First-principles data

## LaThN2I [P21/m]
r²SCAN+rVV10 results
rigidity modulus: 16.4 GPa
Young's modulus: 44.6 GPa
Poisson ratio: 0.36
crystallographic density D_x: 6.83 g/cm^3
bulk modulus: 48.7 GPa
universal anisotropy index (5G_V/G_R + K_V/K_R − 6): 46

## Na2NiO2 [Cmc21]
r²SCAN+U results
rigidity modulus: 31.5 GPa
Young's modulus: 83.9 GPa
Poisson ratio: 0.33
crystallographic density D_x: 3.91 g/cm^3
bulk modulus: 79.5 GPa
universal anisotropy index (5G_V/G_R + K_V/K_R − 6): 6.8

## Sr₃Ni₄Sn₄ [I4̄3m, No. 217]
r²SCAN results
rigidity modulus: 35.9 GPa
Young's modulus: 92.0 GPa
Poisson ratio: 0.28
crystallographic density D_x: 6.55 g/cm^3
bulk modulus: 70.5 GPa
universal anisotropy index (5G_V/G_R + K_V/K_R − 6): 0.13

## Fe₈Co₂Ga [C2/m, No. 12]
r²SCAN results
rigidity modulus: 87.7 GPa
Young's modulus: 225 GPa
Poisson ratio: 0.29
crystallographic density D_x: 8.13 g/cm^3
bulk modulus: 175 GPa
universal anisotropy index (5G_V/G_R + K_V/K_R − 6): 1.4

## Fe3TiO6 [P1]
r²SCAN+U results
rigidity modulus: 77.9 GPa
Young's modulus: 207 GPa
Poisson ratio: 0.33
crystallographic density D_x: 4.99 g/cm^3
bulk modulus: 200 GPa
universal anisotropy index (5G_V/G_R + K_V/K_R − 6): 0.17

## Li₂CrCl₄ [C2/m, No. 12]
r²SCAN+U results
rigidity modulus: 15.1 GPa
Young's modulus: 37.4 GPa
Poisson ratio: 0.24
crystallographic density D_x: 2.49 g/cm^3
bulk modulus: 23.5 GPa
universal anisotropy index (5G_V/G_R + K_V/K_R − 6): 0.41

## AgIr₂S₄ [Fd3̄m, No. 227]
r²SCAN results
rigidity modulus: 30.9 GPa
Young's modulus: 85.1 GPa
Poisson ratio: 0.38
crystallographic density D_x: 7.94 g/cm^3
bulk modulus: 115 GPa
universal anisotropy index (5G_V/G_R + K_V/K_R − 6): 0.20

## Ti₄PdCu [Cmmm, No. 65]
r²SCAN results
rigidity modulus: 53.5 GPa
Young's modulus: 143 GPa
Poisson ratio: 0.33
crystallographic density D_x: 6.39 g/cm^3
bulk modulus: 142 GPa
universal anisotropy index (5G_V/G_R + K_V/K_R − 6): 1.9

## CoP₃ skutterudite
r²SCAN results
rigidity modulus: 131 GPa
Young's modulus: 308 GPa
Poisson ratio: 0.18
crystallographic density D_x: 4.44 g/cm^3
bulk modulus: 158 GPa
universal anisotropy index (5G_V/G_R + K_V/K_R − 6): 0.02
experiment: density 4.41 g/cm³ (skutterudite, 298 K, X-ray density), bulk modulus 152 GPa (skutterudite)

## ordered Mg₀.₂Zn₀.₈Cu [P4/mmm, No. 123]
r²SCAN results
rigidity modulus: 41.7 GPa
Young's modulus: 112 GPa
Poisson ratio: 0.34
crystallographic density D_x: 7.74 g/cm^3
bulk modulus: 117 GPa
universal anisotropy index (5G_V/G_R + K_V/K_R − 6): 7.4

## C12H10CoKN10 [C2/c]
r²SCAN+rVV10 results
rigidity modulus: 8.6 GPa
Young's modulus: 22.7 GPa
Poisson ratio: 0.32
crystallographic density D_x: 1.64 g/cm^3
bulk modulus: 18.1 GPa
universal anisotropy index (5G_V/G_R + K_V/K_R − 6): 1.7

## CaPt2AlSn [P4/nmm]
r²SCAN results
rigidity modulus: 19.9 GPa
Young's modulus: 56.1 GPa
Poisson ratio: 0.41
crystallographic density D_x: 9.45 g/cm^3
bulk modulus: 92.8 GPa
universal anisotropy index (5G_V/G_R + K_V/K_R − 6): 1.9

## YMg₁₁In [C2/m, No. 12]
r²SCAN results
rigidity modulus: 32.1 GPa
Young's modulus: 77.1 GPa
Poisson ratio: 0.20
crystallographic density D_x: 2.58 g/cm^3
bulk modulus: 43.1 GPa
universal anisotropy index (5G_V/G_R + K_V/K_R − 6): 0.11

## ZrTiMn [Imma]
r²SCAN results
rigidity modulus: 46.7 GPa
Young's modulus: 119 GPa
Poisson ratio: 0.27
crystallographic density D_x: 5.89 g/cm^3
bulk modulus: 85.6 GPa
universal anisotropy index (5G_V/G_R + K_V/K_R − 6): 0.08

## Mg5MnSb4 [P3m1]
r²SCAN+rVV10 results
rigidity modulus: 21.3 GPa
Young's modulus: 55.6 GPa
Poisson ratio: 0.31
crystallographic density D_x: 4.33 g/cm^3
bulk modulus: 48.4 GPa
universal anisotropy index (5G_V/G_R + K_V/K_R − 6): 0.57

## Ca₂Al₃Ge [R3̄m, No. 166]
r²SCAN results
rigidity modulus: 45.8 GPa
Young's modulus: 110 GPa
Poisson ratio: 0.20
crystallographic density D_x: 3.13 g/cm^3
bulk modulus: 61.7 GPa
universal anisotropy index (5G_V/G_R + K_V/K_R − 6): 0.09

## EuPdGe3 [I4mm]
r²SCAN results
rigidity modulus: 31.7 GPa
Young's modulus: 84.6 GPa
Poisson ratio: 0.34
crystallographic density D_x: 7.87 g/cm^3
bulk modulus: 85.9 GPa
universal anisotropy index (5G_V/G_R + K_V/K_R − 6): 0.10

## Mo₃AlB₄ [Pmmm, No. 47]
r²SCAN results
rigidity modulus: 167 GPa
Young's modulus: 415 GPa
Poisson ratio: 0.25
crystallographic density D_x: 7.32 g/cm^3
bulk modulus: 272 GPa
universal anisotropy index (5G_V/G_R + K_V/K_R − 6): 0.05

## NaSr₃RuO₆ [R3̄c, No. 167]
r²SCAN results
rigidity modulus: 60.3 GPa
Young's modulus: 152 GPa
Poisson ratio: 0.26
crystallographic density D_x: 5.20 g/cm^3
bulk modulus: 104 GPa
universal anisotropy index (5G_V/G_R + K_V/K_R − 6): 0.04

## La₂TaIr₃ [R3̄m, No. 166]
r²SCAN results
rigidity modulus: 59.9 GPa
Young's modulus: 160 GPa
Poisson ratio: 0.33
crystallographic density D_x: 14.2 g/cm^3
bulk modulus: 157 GPa
universal anisotropy index (5G_V/G_R + K_V/K_R − 6): 0.60

## Hf₂PdAl₃ [P6₃/mmc, No. 194]
r²SCAN results
rigidity modulus: 90.3 GPa
Young's modulus: 223 GPa
Poisson ratio: 0.23
crystallographic density D_x: 8.93 g/cm^3
bulk modulus: 140 GPa
universal anisotropy index (5G_V/G_R + K_V/K_R − 6): 0.00

## Pd3AuBi2Sb6 [R-3]
r²SCAN results
rigidity modulus: 33.9 GPa
Young's modulus: 90.0 GPa
Poisson ratio: 0.33
crystallographic density D_x: 9.48 g/cm^3
bulk modulus: 87.9 GPa
universal anisotropy index (5G_V/G_R + K_V/K_R − 6): 0.50

## Ca₂AlGeAs [P2₁/m, No. 11]
r²SCAN results
rigidity modulus: 28.2 GPa
Young's modulus: 71.6 GPa
Poisson ratio: 0.27
crystallographic density D_x: 3.44 g/cm^3
bulk modulus: 51.3 GPa
universal anisotropy index (5G_V/G_R + K_V/K_R − 6): 0.57

## Pd₉ZnBi₂ [P4/mmm, No. 123]
r²SCAN results
rigidity modulus: 46.1 GPa
Young's modulus: 126 GPa
Poisson ratio: 0.36
crystallographic density D_x: 12.2 g/cm^3
bulk modulus: 151 GPa
universal anisotropy index (5G_V/G_R + K_V/K_R − 6): 0.48

## V₂RhPd [P4/mmm, No. 123]
r²SCAN results
rigidity modulus: 97.4 GPa
Young's modulus: 250 GPa
Poisson ratio: 0.29
crystallographic density D_x: 9.33 g/cm^3
bulk modulus: 194 GPa
universal anisotropy index (5G_V/G_R + K_V/K_R − 6): 1.1

## Ba₄WN₄Cl₂ [P2₁/m, No. 11]
r²SCAN+rVV10 results
rigidity modulus: 17.0 GPa
Young's modulus: 43.6 GPa
Poisson ratio: 0.28
crystallographic density D_x: 5.24 g/cm^3
bulk modulus: 27.2 GPa
universal anisotropy index (5G_V/G_R + K_V/K_R − 6): 2.4

## La₆BO₆N₃ [Cmcm, No. 63]
r²SCAN results
rigidity modulus: 57.8 GPa
Young's modulus: 152 GPa
Poisson ratio: 0.31
crystallographic density D_x: 6.48 g/cm^3
bulk modulus: 136 GPa
universal anisotropy index (5G_V/G_R + K_V/K_R − 6): 0.69
experiment: density 6.437 g/cm³ (orthorhombic, calculated from X-ray cell)

## Mg₅Ag₄In [P4/mmm, No. 123]
r²SCAN results
rigidity modulus: 23.5 GPa
Young's modulus: 62.7 GPa
Poisson ratio: 0.33
crystallographic density D_x: 5.85 g/cm^3
bulk modulus: 63.1 GPa
universal anisotropy index (5G_V/G_R + K_V/K_R − 6): 3.7

## Ba₂AuGa₂ [C2/c, No. 15]
r²SCAN results
rigidity modulus: 17.9 GPa
Young's modulus: 46.7 GPa
Poisson ratio: 0.31
crystallographic density D_x: 7.00 g/cm^3
bulk modulus: 39.7 GPa
universal anisotropy index (5G_V/G_R + K_V/K_R − 6): 0.61

## Mg2Ni3Zn [R-3m]
r²SCAN results
rigidity modulus: 52.7 GPa
Young's modulus: 138 GPa
Poisson ratio: 0.31
crystallographic density D_x: 5.97 g/cm^3
bulk modulus: 122 GPa
universal anisotropy index (5G_V/G_R + K_V/K_R − 6): 0.28

## TiVMoIr [F4̄3m, No. 216]
r²SCAN results
rigidity modulus: 120 GPa
Young's modulus: 311 GPa
Poisson ratio: 0.29
crystallographic density D_x: 11.1 g/cm^3
bulk modulus: 248 GPa
universal anisotropy index (5G_V/G_R + K_V/K_R − 6): 0.37

## SrV₆O₁₁ [P2₁/m, No. 11]
r²SCAN+U results
rigidity modulus: 89.3 GPa
Young's modulus: 232 GPa
Poisson ratio: 0.30
crystallographic density D_x: 4.95 g/cm^3
bulk modulus: 194 GPa
universal anisotropy index (5G_V/G_R + K_V/K_R − 6): 0.14